Computed values

RPBE on r2SCAN geometries run on Ru (ruthenium) (P6_3/mmc), Rh replacing Ru at the I_2 fault, (0001) plane, (remark: not checked against measurements) finished: E_seg at the site nearest the fault plane, negative for binding = -0.148 eV
a mean-field microkinetic model on RPBE//rev-vdW-DF2 (worse than guessing on published processes) run on Mo(C6H6)2/H2O thermal ALD process for Mo on Mo(321), doses: 10 Pa for 2 s then 100 Pa for 10 s, with 5 s purges (remark: this model missed its lab check; every site acts as a step edge in the model; the precursor already loosens a ligand as it lands; the model has no sink for the precursor's carbon, so any that stays limits growth; no sign that the precursor is stable; saturation is unsure, as dense layers rebuild the surface) finished: high-temperature end of the ALD window for a scan from 50 to 400 °C = 400 °C
harmonic transition-state theory on rev-vdW-DF2 run on reaction Ir(cyclo[CCH2CH2CHCHCH2CH2CH])* → Ir* + cyclo[CCH2CH2CHCHCH2CH2CH]* on Si-terminated IrSi(011) (axes b < a < c) (remark: this method missed its lab check on barriers; only an estimate, as no saddle converged) finished: base-10 logarithm of the forward reaction rate constant in s⁻¹ at 200 °C = -6.6, base-10 logarithm of the forward reaction rate constant in s⁻¹ at 300 °C = -2.9, base-10 logarithm of the forward reaction rate constant in s⁻¹ at 400 °C = -0.3, log10(k_rev/s⁻¹) at 300 °C, per site at unit coverages = 11.2
r2SCAN+rVV10 run on a 4-atom Ir cluster on α-cristobalite SiO2(101) with 4.9 Si-CH3 per nm² (remark: this method missed its lab check; reactions weren't searched for, so a lower one may exist) finished: ΔE (surface-bond-breaking vs lowest-energy intact configuration) = -1.92 eV
optB88-vdW//rev-vdW-DF2 run on splitting of surface-bound CH3NH2 into surface-bound CH3NH and one hydrogen adatom on the silicon/titanium-terminated (131) face of C54 TiSi2 (a-axis shortest, c-axis longest) (remark: the same calculation in rev-vdW-DF2 missed its lab check) finished: activation barrier relative to the adsorbed reactant = 1.00 eV, transition-state level on the energy profile, with the gas-phase reactant as zero = -0.66 eV
r²SCAN run on amorphous In-Zn oxide (In:Zn = 1:1), O atom (bonded to 3 In and 1 Zn; 2.97 Å from the defect) at an O vacancy (charge +2; the missing O was bonded to 3 In and 2 Zn; nearest metals In at 2.0 Å, In at 2.4 Å, Zn at 2.5 Å, Zn at 2.7 Å and In at 2.7 Å) (remark: such values missed their lab check; a learned potential made the glass) finished: electric quadrupole coupling constant C_Q of the O-17 nucleus = 2.27 MHz, quadrupolar asymmetry = 0.25
r2SCAN-D4//ωB97X-D3(BJ) run on gas-phase dissociative electron attachment e⁻ + InMe2(OSiH3) → InMe2⁻ + SiH3O (remark: not checked against measurements) finished: thermodynamic threshold energy at 0 K = 2.92 eV
r2SCAN+rVV10 run on bare Cu(111), reaction MoCl5 → MoCl4* + Cl* at a full inhibitor layer of pyridine (bound by pyridine → C5H4N* + ½ H2; 4.7 per nm²), 1.48 nm² cell (remark: not checked against measurements; a product has no bond to the surface, and might desorb; the inhibitors move aside, over an unknown barrier) finished: final-state energy with products adsorbed, relative to reactants at infinite separation = -1.93 eV